First-principles data

According to PET-OMAD-S+D3(BJ) (machine-learned potential), LiBa2AgAs2 [P-6m2] has a lowest zone-center optical phonon frequency (negative if imaginary) of 65.59 cm⁻¹, an average lattice thermal conductivity at room temperature of 2.442 W m⁻¹ K⁻¹, an in-plane (⊥ c) lattice thermal conductivity at room temperature of 2.758 W m⁻¹ K⁻¹, a c-axis lattice thermal conductivity at room temperature of 1.809 W m⁻¹ K⁻¹ and a mean κ_lat of the monoisotopic crystal at room temperature of 2.451 W m⁻¹ K⁻¹.
At the r²SCAN+D3(BJ)-ATM level, Na2SnTeO6 [R3] (+2% strain applied along the [0001] axis) shows a computed lowest direct bandgap of 3.503 eV.
According to DFT-HSE06, Pt3Au2 [P-3m1] has a computed band-gap energy of 0.00 eV.
At the DFT-r2SCAN level, Al2NP [Pmc21] (at 12 GPa) shows a computed lowest direct bandgap of 1.196 eV.
According to DFT (LDA), SnCoGe [F-43m] has an electronic density of states near the Fermi level (within about 0.2 eV) of 0.485 states/eV per atom, a Voigt–Reuss–Hill shear modulus of 38.09 GPa, a polycrystalline Young's modulus (Hill) of 104.2 GPa, an elastic constant C11 of 197.9 GPa, an elastic constant C12 of 97.50 GPa and an elastic constant C44 of 31.63 GPa.
At the DFT-r2SCAN level, CsCuSe [Cmcm] (-2.4% strain applied along the [100] axis) (remark: without LO-TO splitting) shows a highest Γ-point phonon frequency of 331 cm⁻¹.
According to DFT-PBEsol, MoIrGeSi [Cmmm] has a ΔHf of -0.28 eV per atom.
According to DFT (LDA), Zn2SeCl2 [P-3m1] has a ΔHf of -0.94 eV per atom.